ordered Y<sub>2</sub>Se<sub>0.5</sub>Te<sub>2.5</sub> in C2/m, biaxially strained by +2.4% in the (010) plane, cell otherwise fixed / MACE-MPA-0 (machine-learned potential) / ΔE vs. the undeformed cell: 8.227 meV/atom / mean in-plane stress σ<sub>∥</sub> (positive = tensile): 1.502 GPa
Ni3Sn in P63/mmc, -1% uniaxial strain along [0001] / PBEsol / ΔE vs. the undeformed cell: 1.055 meV/atom / stress along the uniaxial loading direction (positive for tension): -2.662 GPa
Hg3Zn2Se5 in Cm, +3% uniaxial strain along [100], other dimensions held / r2SCAN / ΔE vs. the undeformed cell: 6.596 meV/atom / stress along the uniaxial loading direction (positive for tension): 2.631 GPa
ZrTi2MoN4 in R3m, -1.5% biaxial strain in the (0001) plane / PBEsol / ΔE vs. the undeformed cell: 6.536 meV/atom / mean in-plane stress σ<sub>∥</sub> (positive = tensile): -6.783 GPa